DFT results

[ωB97X-D3(BJ)] gaseous Co(vtms)(CO)(NO)⁻, doublet, anion of: carbonyl(nitrosyl)(vinyltrimethylsilane)cobalt: shortest distance from the central cobalt atom to a ligand carbon atom = 1.751 Å, longest center-to-ligand Co–C distance = 2.041 Å, Co-N internuclear distance = 1.743 Å, angle subtended at Co by C and N = 122 degrees, C-Co-vtms angle = 108 degrees, N-Co-vtms angle = 129 degrees